Calculations on the band of the O-H stretch of weakly hydrogen-bonded OH bonded to Si (the lower in wavenumber of 2 such; one mode per cell) at the reacting site after the step La-O-H* + HfCl4 → La-O-HfCl3* + HCl (earlier: LaCp3 binds at O-H and loses Cp as CpH, then H2O replaces the grafted group's Cp with OH, releasing CpH (twice)) on α-cristobalite SiO2(101) with a single-silanol density of 4.9 nm⁻² (1.6 nm² cell) with rev-vdW-DF2 (remark: the product may have lower forms) yield a mean length of the bonds involved in the stretch of 0.980 Å.